* HfMgN2 [R-3m], Si substituting for N, substituted fraction x = 1/14: DFT (r2SCAN) total magnetic moment per cell 0.999 Bohr magnetons, maximum site-projected spin moment 0.213 Bohr magnetons
* Mn4WNb5 [P4/mmm]: hybrid DFT (HSE06) N(E) within ~0.2 eV of EF 0.384 states/eV per atom
* Zn2CdS3 [Cm], Ag substituting for Cd (site 2 of 2), substituted fraction x = 1/6: AM05 (remark: doubtful: it includes the strain energy of another functional's geometry) substitution energy 1.8 eV
* magnesium selenate [Pnma], Br substituting for O (site 3 of 3), substituted fraction x = 1/32: SevenNet-l3i5 (machine-learned potential) substitution energy 2.2 eV
* SnCu2Br6, neutral Sn-on-Cu antisite defect in a sheet, 36-atom simulation cell: DFT (PBEsol) (remark: doubtful) total magnetic moment per cell 0.430 Bohr magnetons, maximum site-projected spin moment 0.030 Bohr magnetons
* Cu7Ag3 [P4/mmm], (101) surface, 8.4 Å thick film: DFT (LDA) (remark: doubtful: it includes the strain energy of another functional's geometry) surface energy σ 1.7 J/m^2
* InCa3N3 [P63/m], neutral interstitial H atom, 28-atom simulation cell: DSH theoretical maximum gap around the Fermi energy 0.784 eV, theoretical occupied-unoccupied gap 0.000 eV
* MgTlO6I [P312], (11-20) surface, 5.2 Å film: DFT (r2SCAN) ⟨dNN⟩ 1.872 Å, z_max − z_min of the slab's atomic positions 4.998 Å, separation of the closest pair of atoms 1.785 Å